Simulation summary

According to DFT-r2SCAN, interstitial H near the interface of Al2O3 on GaN(0001) (1.3 Å into the GaN from interface 1, the Ga face, (0001), of GaN against Al2O3, bonded to 1 N at charge +1, bonded to 1 Ga at charge -1) (remark: one site in one model; its depth differs with its charge; the same calculation in HSE06 missed its lab check) has an energy of the +1/-1 transition level relative to the valence-band edge of GaN of 1.94 eV. According to HISS, a Si dangling bond (backed by three N) with P in place of the Si near the interface of Si3N4 on the polar faces of GaN (1.0 Å into the amorphous Si3N4 from interface 2, the N face, (000-1), of GaN against Si3N4) (remark: one site in one model; a metastable level in HSE06; the same calculation in HSE06 missed its lab check) has an energy of the +1/0 transition level relative to the valence-band edge of GaN of 1.82 eV. At the DFT-r2SCAN level, a dangling bond on an N atom bonded to three Ga, near the SiO2–GaN(1-100) interface (0.9 Å into the GaN from interface 2) (remark: one site in one model; the same calculation in HSE06 failed its lab check on Si and SiC) shows an energy of the 0/-1 transition level relative to the valence-band edge of GaN of 0.93 eV. At the DFT-r2SCAN level, an N vacancy near the heterointerface of Al0.25Ga0.75N grown pseudomorphically on GaN(0001) (6.2 Å into the GaN from interface 2, the N face, (000-1), of GaN against Al0.25Ga0.75N, at a site bonded to 4 Ga) (remark: one site in one model; one charge is only metastable; the same calculation in HSE06 missed its lab check) shows an energy of the +3/+2 transition level relative to the valence-band edge of GaN of -0.09 eV, an energy of the +3/+1 transition level relative to the valence-band edge of GaN of -0.10 eV, an energy of the +2/+1 transition level relative to the valence-band edge of GaN of -0.12 eV, an energy of the +1/0 transition level relative to the valence-band edge of GaN of 2.44 eV and an energy of the 0/-1 transition level relative to the valence-band edge of GaN of 2.59 eV.